{"compound": "monoclinic Co5Ga", "space_group": "C2/m, #12", "method": "r²SCAN", "elastic constant C44 [GPa]": 66.2, "elastic constant C55 [GPa]": 71.4, "elastic constant C66 [GPa]": 92.2, "elastic constant C15 [GPa]": 52.0, "elastic constant C25 [GPa]": -49.6, "elastic constant C35 [GPa]": 1.1}
{"compound": "SrScZrPt2", "space_group": "I-4m2", "method": "r²SCAN", "elastic constant C11 [GPa]": 128, "elastic constant C12 [GPa]": 89.3, "elastic constant C13 [GPa]": 76.0, "elastic constant C33 [GPa]": 122, "elastic constant C44 [GPa]": 28.0, "elastic constant C66 [GPa]": 41.8}
{"compound": "triclinic C12H20N12Na2NiO18", "space_group": "P-1, #2", "method": "r²SCAN+rVV10", "elastic constant C24 [GPa]": 21.2, "elastic constant C25 [GPa]": 3.3, "elastic constant C26 [GPa]": -6.4, "elastic constant C34 [GPa]": -1.4, "elastic constant C35 [GPa]": 21.0, "elastic constant C36 [GPa]": -11.0}
{"compound": "tetragonal BiGaCrO6", "space_group": "P42nm, #102", "method": "r²SCAN", "elastic constant C11 [GPa]": 255, "elastic constant C12 [GPa]": 169, "elastic constant C13 [GPa]": 152, "elastic constant C33 [GPa]": 402, "elastic constant C44 [GPa]": 56.7, "elastic constant C66 [GPa]": 191}
{"compound": "rhombohedral Mn2Fe3Sb(PO4)6", "space_group": "R3, #146", "method": "r²SCAN+U", "elastic constant C15 [GPa]": -0.4}
{"compound": "monoclinic CoIr6Zn", "space_group": "C2/m, #12", "method": "r²SCAN", "elastic constant C11 [GPa]": 530, "elastic constant C12 [GPa]": 230, "elastic constant C13 [GPa]": 177, "elastic constant C22 [GPa]": 467, "elastic constant C23 [GPa]": 233, "elastic constant C33 [GPa]": 519}
{"compound": "monoclinic Ni3Pt2Cu2", "space_group": "C2/m, #12", "method": "r²SCAN", "elastic constant C44 [GPa]": 89.8, "elastic constant C55 [GPa]": 62.2, "elastic constant C66 [GPa]": 108, "elastic constant C15 [GPa]": -37.9, "elastic constant C25 [GPa]": 0.9, "elastic constant C35 [GPa]": 37.7}
{"compound": "rhombohedral MgIn3Ga3", "space_group": "R-3, #148", "method": "r²SCAN", "remark": "elastically unstable", "elastic constant C15 [GPa]": 0.0}
{"compound": "monoclinic C6H12MnN8O2", "space_group": "C2/c, #15", "method": "r²SCAN+rVV10", "elastic constant C46 [GPa]": -0.8}
{"compound": "tetragonal Rh5Pt4", "space_group": "I4/mmm, #139", "method": "r²SCAN", "elastic constant C11 [GPa]": 446, "elastic constant C12 [GPa]": 172, "elastic constant C13 [GPa]": 217, "elastic constant C33 [GPa]": 405, "elastic constant C44 [GPa]": 147, "elastic constant C66 [GPa]": 97.9}
{"compound": "monoclinic Ba4Te3F2", "space_group": "C2/m, #12", "method": "r²SCAN+rVV10", "elastic constant C11 [GPa]": 44.2, "elastic constant C12 [GPa]": 28.4, "elastic constant C13 [GPa]": 27.6, "elastic constant C22 [GPa]": 64.0, "elastic constant C23 [GPa]": 16.5, "elastic constant C33 [GPa]": 71.1}
{"compound": "rhombohedral LaYTeS", "space_group": "R3m, #160", "method": "r²SCAN+rVV10", "elastic constant C11 [GPa]": 118, "elastic constant C12 [GPa]": 40.9, "elastic constant C13 [GPa]": 57.9, "elastic constant C33 [GPa]": 138, "elastic constant C44 [GPa]": 56.7, "elastic constant C14 [GPa]": -12.4}
{"compound": "monoclinic Ba3CrTi2O9", "space_group": "C2/m, #12", "method": "r²SCAN+U", "elastic constant C11 [GPa]": 335, "elastic constant C12 [GPa]": 98.1, "elastic constant C13 [GPa]": 85.2, "elastic constant C22 [GPa]": 343, "elastic constant C23 [GPa]": 85.8, "elastic constant C33 [GPa]": 352}
{"compound": "orthorhombic ZrWB2", "space_group": "Amm2, #38", "method": "r²SCAN", "elastic constant C44 [GPa]": 221, "elastic constant C55 [GPa]": 198, "elastic constant C66 [GPa]": 231}
{"compound": "anti-B-sesquioxide-type Mg3N2", "space_group": "C2/m", "method": "r²SCAN", "elastic constant C46 [GPa]": 16.1}
{"compound": "C16H26Co2O4P2", "space_group": "P-1", "method": "r²SCAN+rVV10", "elastic constant C11 [GPa]": 16.9, "elastic constant C12 [GPa]": 7.2, "elastic constant C13 [GPa]": 9.4, "elastic constant C22 [GPa]": 11.8, "elastic constant C23 [GPa]": 7.6, "elastic constant C33 [GPa]": 17.9}